Within r²SCAN, Ta4CN in C2/m is found to have a compression modulus of 281 GPa. Within r²SCAN+rVV10, Pb2HgSb2 in R-3m is found to have a compression modulus of 49 GPa. Within r²SCAN, MnPd2 in Pnma is found to have a heat of formation of -0.46 eV/atom. Within perturbation theory (r²SCAN), Ge4Se3S in P-1 is found to have a high-frequency dielectric constant used as input to AMSET of 12.3. Within HSE06, Zn3V2O8 (zinc orthovanadate) in C2/m is found to have a κ_ph at 300 K along the most thermally conductive direction, from the BTE at the HSE06 level of 3.82 W/(m K). Within r²SCAN+rVV10, In4Se3S in P63mc is found to have a shear modulus of 16 GPa and a Young modulus of 40 GPa. PtZnO3 in R-3 (temperature: 300, mass of: Zn, mass: 195.1) was studied in Boltzmann equation in the hybrid HSE06, with Zn's mass set to 195.1, where its orientationally averaged κ_ph at T = 300 K from the BTE with HSE06 force constants and an artificial mass for one element equals 7.87 W/(m K), its phonon thermal conductivity κ_ph in the best heat-conducting direction at 300 K from HSE06 Boltzmann transport, with the mass of one atomic species altered equals 9.34 W/(m K), its smallest principal value of the HSE06 BTE lattice thermal conductivity tensor at 300 K with the mass of one element artificially altered equals 4.92 W/(m K), its HSE06 BTE anisotropy factor of κ_lat (max/min over directions) at T = 300 K with the mass of one atomic species changed equals 1.90, its average isotopically pure lattice thermal conductivity at 300 K (BTE, HSE06, atomic mass of one element changed) equals 8.05 W/(m K) and its phonon ⟨Γ/ω⟩ at 300 K (HSE06, BTE, modified mass for one element) equals 1.11 %. Within HSE06, GeSeS in P21/c is found to have a heat of formation of -0.36 eV/atom. Within r²SCAN+rVV10, RbLiZnO2 in I-4m2 is found to have a κ_ph,a (300 K, r2SCAN BTE) of 5.72 W/(m K), a b-axis lattice thermal conductivity at 300 K from the Boltzmann transport equation with r2SCAN of 5.72 W/(m K), a lattice thermal conductivity along [001] at 300 K obtained by solving the BTE with r2SCAN force constants of 1.90 W/(m K), a phonon MFP at 50% of cumulative κ_L at 300 K from the Boltzmann transport equation with r2SCAN of 8.5 nm, an average lattice thermal conductivity κ_L at 300 K without isotope scattering (Boltzmann transport equation, r2SCAN) of 4.52 W/(m K) and a r2SCAN BTE 4ph share of heat-carrying phonon scattering at T = 300 K of 17.1 %. Within HSE06, MoZrN2 in Pnma is found to have a Λ at κ_cum/κ_L = 0.5 (HSE06 phonon BTE, 300 K) of 17.3 nm and a τ_4ph⁻¹/τ_tot⁻¹ for heat-carrying phonons at T = 300 K (HSE06, Boltzmann equation) of 5.1 %. Within r²SCAN, AlAsO4 in P3121 is found to have a κ_ph,a (300 K, r2SCAN BTE) of 3.23 W/(m K), a b-axis lattice thermal conductivity at 300 K from the Boltzmann transport equation with r2SCAN of 3.23 W/(m K), a lattice thermal conductivity along [001] at 300 K obtained by solving the BTE with r2SCAN force constants of 6.76 W/(m K), a phonon MFP at 50% of cumulative κ_L at 300 K from the Boltzmann transport equation with r2SCAN of 28.9 nm, an average lattice thermal conductivity κ_L at 300 K without isotope scattering (Boltzmann transport equation, r2SCAN) of 4.41 W/(m K) and a r2SCAN BTE 4ph share of heat-carrying phonon scattering at T = 300 K of 31.1 %. epsilon-Cu15Si4 was studied in r²SCAN, for the best-conducting or the mean polarisation, where its lowest plasmon excitation energy (polarization-averaged or polarized along the best-conducting direction) equals 18.75 eV. The (100) surface of Sc2Cu3Al5 in Cmc21 was studied in r²SCAN, where its γ_surf equals 1.63 J m-2. Within r²SCAN+rVV10, NaHf3S6 in P-3m1 is found to have a compression modulus of 46 GPa. Within Boltzmann equation in the hybrid HSE06, Hf2ThN4 in Cmcm (remark: k-mesh untested) is found to have a κ_ph anisotropy ratio (max/min, 300 K, HSE06-BTE) of 1.67, a smallest principal value of the lattice thermal conductivity tensor at 300 K (HSE06) of 7.10 W/(m K) and an average lattice thermal conductivity at 300 K from the Boltzmann transport equation (HSE06) of 8.73 W/(m K). anti-ThCr2Si2-type BiEr2O2(101) surface was studied in r²SCAN, where its workfunction equals 4.01 eV. Sc2GeTe4 in C2/m was studied in HSE06, where its theoretical band gap equals 1.46 eV. Within r²SCAN, chalcopyrite silver gallium sulfide in I-42d is found to have an ω_log (r2SCAN, 0.1 holes/atom) of 12.1 meV. Cd3HgSe4 in P-43m was studied in AMSET without the carriers' screening of phonons (r²SCAN's bands fitted to HSE06's, with spin-orbit coupling), where its fraction of electron scattering due to polar phonons in the pure crystal at 600 K equals 97 %, its AMSET peak σS² along the most favourable axis divided by σS² along the least favourable axis at equal n-type doping and 600 K equals 1.0, its (S²σ)_max along the best-performing axis (n-type, T = 600 K, AMSET) equals 3.2 μW/(cm K²), its electron conductivity σ_n at 600 K (10¹⁹ electrons/cm³, AMSET) equals 229 S/cm and its μ_e (n = 10¹⁹ cm⁻³, 600 K, AMSET) equals 143 cm²/Vs. Within r²SCAN, ZnRu5V4 in R-3m is found to have a shear modulus of 112 GPa and a Young modulus of 292 GPa. Within a photodiode's simulation (drift-diffusion, with HSE06's gap and carriers and r²SCAN+rVV10's spectrum), Sr3SbN in P63/mmc is found to have a product of 3 dB bandwidth and QE of 0.00 GHz and a QE (λ = 980 nm) of 0.00 %. Within r²SCAN, beta-W-type InNb3(211) surface is found to have a workfunction of 4.01 eV. 1T-hafnium diselenide in P-3m1 (scheme: MBD-FI, parts: layers) was studied in HSE06+MBD-FI, where its E_exf (HSE06+MBD-FI) equals 16.1 meV Å⁻². HfRhLiO4 in Imma was studied in HSE06, where its theoretical E_g (direct) equals 3.08 eV, its theoretical E_g^SOC equals 3.09 eV, its mass per unit volume equals 7.23 g/cc and its signed distance to the hull of all other phases (positive above) equals 42 meV/atom.